Simulation summary

We ran DFT (PBEsol) on CdY3C (space group Pm-3m) and found that its B_0 is 77 GPa.
When Ca2RhN2 (space group I4/mmm) is calculated with DFT (PBEsol), the B_0 is 93 GPa.